Simulation summary

At the DFT-r2SCAN level, a two-dimensional (2D) nanosheet of TaNbMo2Se8 shows an E_mix (reference: NbMoSe4 and TaMoSe4 sheets of the same type) of -0.624 meV/atom.